NbW5Mo2 (C2/m), neutral Nb-on-W antisite (next to 2 Nb and 6 W), 24-atom cell, from the pure elements by GAM (remark: doubtful: it includes the strain energy of another functional's geometry) → E_form -0.07 eV
hexagonal scandium iridium antimonide (Sc6IrSb2) (P-62m, no. 189), (10-10) slab, 6.6 Å film by r²SCAN+SOC (remark: doubtful: it includes the strain energy of another functional's geometry) → surface energy 1.05 J/m²
rhombohedral Ba-Pt-Cu compound Ba2PtCu(11-20) surface (R3m, no. 160), 8.9 Å film by r²SCAN+SOC → theoretical E_gap 0.00 eV
tetragonal Mo-W-Pt compound MoW2Pt12 (I4/m, no. 87) by EAM (force field) → C44 57.62 GPa, highest Γ-point phonon frequency of the simulation cell 163.7 cm^-1, mixing enthalpy with respect to I4/m MoPt4 and I4/m WPt4 -0.614 meV per atom, Poisson's ratio (Voigt–Reuss–Hill average) 0.415, longitudinal wave velocity of the polycrystalline aggregate 3.759 km/s, polycrystalline transverse sound velocity 1.435 km/s
monoclinic Ga3In5Te4Se4 (Cm, no. 8), neutral Se-site vacancy (site 1 of 4), 48-atom cell by HSE06+D3(BJ) → theoretical largest spacing between adjacent energy levels near the Fermi level 0.935 eV, theoretical E_LUMO − E_HOMO 0.935 eV
cubic iridium bismuth telluride (IrBiTe) (P2_13, no. 198), (001) slab, 13.0 Å film by HSE06 (remark: doubtful: it includes the strain energy of another functional's geometry) → surface energy 0.93 J/m²
monoclinic scandium gallium nitride (Sc5GaN6) (C2/m, no. 12) by LDA → theoretical smallest direct gap 1.247 eV
trigonal Ni-Pt-Bi compound NiPtBi2 (P-3m1, no. 164) by vdW-DF-C09 → cell volume per atom 21.2 Å3/atom
Zr2TiNi (P4mm), (110) surface, 8.7 Å film by HSEsol → workfunction 3.64 eV
monoclinic Al3InP2Sb2 (C2, no. 5) by PBEsol+D3(BJ) (remark: doubtful: it includes the strain energy of another functional's geometry) → heat of formation -0.20 eV per atom
monoclinic cobalt indium oxide (Co3In2O8) (C2/m, no. 12), (110) slab, 9.9 Å film by HSE06 (remark: doubtful: it includes the strain energy of another functional's geometry) → surface energy 1.10 J/m²
orthorhombic Nb-Ir-Ga-Bi compound Nb2Ir2GaBi (Fdd2, no. 43), Co-for-Ir substitution, 1 in 8 by r2SCAN → a 8.687 Å, unit-cell edge length b 8.685 Å, unit-cell parameter c 12.25 Å, ⟨d⟩ from the doped site to its 8 NNs 2.592 Å, per-atom volume change ΔV/V_0 -1.546 %
Cd2MnNbO6 (C2) by PBEsol (remark: not the ground state) → cell volume per atom 11.5 Å3/atom
monoclinic cobalt silicide (CoSi) (P2_1/c, no. 14) by HSE06 → near-Fermi-level density of states (DOS, window half-width ≈ 0.4 eV) 0.107 states/eV per atom
cubic silver vanadium telluride (Ag3VTe4) (P-43m, no. 215), As-for-Te substitution, 1 in 16 by PET-MAD-S 1.6+D3(BJ) (machine-learned potential) → substitution energy E_sub 0.68 eV
monoclinic ZnMgSSe (Pm, no. 6), As-for-Se substitution (site 4 of 4), 1 in 8 by HSE06 → theoretical largest spacing between adjacent energy levels near the Fermi level 2.180 eV, theoretical E_LUMO − E_HOMO 0.000 eV